Pt12Sn3Bi (space group P4/mmm)
functional: r²SCAN
states at the Fermi level per eV per atom of its element (Pt 5d): 0.26
states at the Fermi level per eV per atom of its element (Sn 5s): 0.013
states at the Fermi level per eV per atom of its element (Sn 5p): 0.14
states at the Fermi level per eV per atom of its element (Bi 6s): 0.095
states at the Fermi level per eV per atom of its element (Bi 6p): 0.40

Y4RhAl (space group F-43m)
functional: r²SCAN
states at the Fermi level per eV per atom of its element (Y 4d): 0.66
states at the Fermi level per eV per atom of its element (Rh 4d): 0.18
states at the Fermi level per eV per atom of its element (Al 3p): 0.30